DFT results

formula & symmetry & method & result \\
\hline
tetragonal NiOBr & P4/nmm & r2SCAN+U+rVV10 & V$_{zz}$ at the Ni nucleus 1.82 ×10²¹ V/m²; Ni-site field-gradient asymmetry parameter 0.00; absolute value of the nuclear quadrupole coupling constant of nickel 7.13 MHz; highest Ni NQR frequency 3.56 MHz; V$_{zz}$ at the O nucleus -5.38 ×10²¹ V/m²; O-site field-gradient asymmetry parameter 0.01 \\
cubic BaLaMg$_{4}$ & F$\bar{4}$3m & r²SCAN & minimum Mg–Mg interatomic distance 3.16 angstrom; shortest La–Mg bond length 3.75 angstrom; shortest Ba–Mg bond length 3.76 angstrom \\
YRhP & P-6m2 & r²SCAN & V$_{zz}$ at the Y nucleus -1.85 ×10²¹ V/m²; Y-site field-gradient asymmetry parameter 0.00; V$_{zz}$ at the Rh nucleus 10.8 ×10²¹ V/m²; Rh-site field-gradient asymmetry parameter 0.00; V$_{zz}$ at the P nucleus -0.22 ×10²¹ V/m²; P-site field-gradient asymmetry parameter 0.00 \\
monoclinic K$_{3}$Sr$_{2}$TaO$_{6}$ & C2/m & r2SCAN shifted to the HSE06 gap & energy at which direct absorption first reaches 1 per micrometre 5.40 eV; calculated absorption edge offset above E$_{g}$ 0.23 eV; energy at which direct absorption first reaches 10 per micrometre 5.69 eV; direct absorption coefficient at 589 nm 0.00 per μm; ideal solar cell efficiency η (thickness L = 0.5 μm, direct absorption) 0.0 % \\
Sr2IrO4 & I4/mmm & r²SCAN & mean Bader effective charge Q$_{B}$ of Sr 1.60 e; mean Bader effective charge Q$_{B}$ of Ir 1.78 e; mean Bader effective charge Q$_{B}$ of O -1.24 e \\
tetragonal Sr$_{2}$ScPt$_{4}$Sn$_{3}$ & P$\bar{4}$m2 & r²SCAN & Sn 5p PDOS per atom integrated over occupied states 3.1; occupied Sn 5p band center relative to the Fermi level -3.21 eV \\
rhombohedral Ag$_{3}$ZnAl$_{3}$ & R3m & r²SCAN & g(E$_{F}$) 0.21 per eV per atom \\
hexagonal YRh$_{3}$Sn$_{2}$ & P6mm & r²SCAN & stiffness coefficient c$_{11}$ 227 GPa; stiffness coefficient c$_{12}$ 77.9 GPa; stiffness coefficient c$_{13}$ 85.4 GPa; stiffness coefficient c$_{33}$ 254 GPa; stiffness coefficient c$_{44}$ 60.9 GPa \\
skutterudite CeOs$_{4}$Sb$_{12}$ & - & r²SCAN & shortest Os–Sb bond length 2.63 angstrom; shortest Ce–Sb bond length 3.50 angstrom \\
tetragonal Ca$_{2}$AuSn & P4/mmm & r²SCAN & Re(ε) at 633 nm -6.4; ε$_{2}$ at 633 nm 14 \\
orthorhombic BaLaMg$_{6}$ & Amm2 & r²SCAN & formation energy 0.00 eV atom⁻¹ \\
monoclinic Sc$_{2}$Hf & C2/m & r²SCAN & average Bader volume of Sc 16.2 Å^3; average Bader volume of Hf 38.9 Å^3 \\
Mg2TiO4 & P4122 & r²SCAN & average Bader volume of Mg 4.9 Å^3; average Bader volume of Ti 6.8 Å^3; average Bader volume of O 14.6 Å^3 \\
CaIn8 & I4/mmm & r²SCAN & free-carrier plasma frequency 5.77 eV; r.m.s. Fermi speed 8.39 ×10⁵ m/s; ρ·λ 13.7 ×10⁻¹⁶ Ω m²; smallest intraband plasma frequency 5.64 eV; Drude plasma energy (maximum over directions) 6.01 eV; ρ$_{0λ}$ along the best axis 12.5 ×10⁻¹⁶ Ω m² \\
monoclinic Mg$_{2}$Au$_{4}$Zn$_{3}$ & C2/m & r²SCAN & formation energy -0.36 eV atom⁻¹ \\
Ta5Sb & Cmmm & r²SCAN & mean Bader effective charge Q$_{B}$ of Ta 0.20 e; mean Bader effective charge Q$_{B}$ of Sb -0.99 e \\
monoclinic Zr$_{2}$CoSi & P2$_{1}$/m & r²SCAN & shortest Co–Si bond length 2.40 angstrom; shortest Zr–Co bond length 2.65 angstrom \\
GaAgRb₂F₆ & Fm3̄m & r2SCAN shifted to the HSE06 gap & energy at which direct absorption first reaches 10 per micrometre 7.70 eV; direct absorption coefficient at 589 nm 0.00 per μm; ideal solar cell efficiency η (thickness L = 0.5 μm, direct absorption) 0.0 % \\
ZnMoF5 & P21/c & r2SCAN+U shifted to the HSE06 gap & n (λ = 589 nm, E at 31° to c) 1.58; refractive index at 589 nm for light polarized at 12° to a 1.59; index of refraction along b at a wavelength of 589 nm 1.60 \\
cubic SrCaZrTiO$_{6}$ & F$\bar{4}$3m & r²SCAN & Zr 4d PDOS per atom integrated over occupied states 1.9; centre of gravity of the occupied Zr 4d states with respect to the top of the valence band -3.28 eV; Ti 3d PDOS per atom integrated over occupied states 1.9; centre of gravity of the occupied Ti 3d states with respect to the top of the valence band -3.32 eV; O 2p PDOS per atom integrated over occupied states 5.1; centre of gravity of the occupied O 2p states with respect to the top of the valence band -2.14 eV \\
monoclinic CaGeI$_{4}$ & C2/m & r2SCAN+rVV10 & hole effective mass along b 0.77 m₀; hole effective mass at 14° from the normal to the ab plane 1.0 m₀; hole mass 14° off the a-axis 3.1 m₀ \\
gadolinite (Y$_{2}$Be$_{2}$FeSi$_{2}$O$_{10}$) & - & HSE & calculated minimum direct energy gap 4.22 eV \\
triclinic Cs$_{4}$PtP$_{2}$S$_{8}$ & P$\bar{1}$ & r2SCAN+rVV10 & ΔE$_{hull}$ 0.0 meV per atom; E$_{coh}$ 3.77 eV atom⁻¹; crystallographic density D$_{x}$ 3.85 g cm⁻³; formation energy with SOC -1.035 eV atom⁻¹ \\
tetragonal Ni$_{2}$ZnGa & P4/mmm & r²SCAN & g(E$_{F}$) 0.50 per eV per atom \\
monoclinic Sc$_{8}$IrAu$_{2}$ & C2/m & r²SCAN & stiffness coefficient c$_{46}$ 0.2 GPa \\
RbGaSn & P63/mmc & r²SCAN & shortest Ga–Sn bond length 2.63 angstrom; shortest Rb–Ga bond length 3.95 angstrom \\
monoclinic Y$_{2}$Mg$_{3}$Ag$_{2}$ & C2/m & r²SCAN & spectral reflectance R(λ) at 450 nm 55 %; spectral reflectance R(λ) at 550 nm 63 %; spectral reflectance R(λ) at 633 nm 63 %; spectral reflectance R(λ) at 650 nm 64 % \\
hexagonal La$_{3}$In & P6$_{3}$/mmc & r²SCAN & stiffness coefficient c$_{11}$ 58.6 GPa; stiffness coefficient c$_{12}$ 30.8 GPa; stiffness coefficient c$_{13}$ 23.3 GPa; stiffness coefficient c$_{33}$ 65.0 GPa; stiffness coefficient c$_{44}$ 18.2 GPa \\
La2NiRhGe4 & Amm2 & r²SCAN & interband ε$_{2}$ at 3 eV 12; interband ε$_{2}$ at 5 eV 9.5 \\
tetragonal Sr$_{8}$P$_{5}$H & I$\bar{4}$ & r2SCAN with spin–orbit coupling & valence-band spin-splitting energy 0.00 meV; spin splitting of the conduction band 0.00 meV \\
cubic K$_{6}$Na$_{14}$MgTl$_{18}$ & Pm$\bar{3}$ & HSE & calculated electronic band gap 0.23 eV \\
Rb2Mn(SO4)F3 & P21/c & r2SCAN+U & ΔE$_{hull}$ 0.0 meV per atom; crystallographic density D$_{x}$ 3.51 g cm⁻³ \\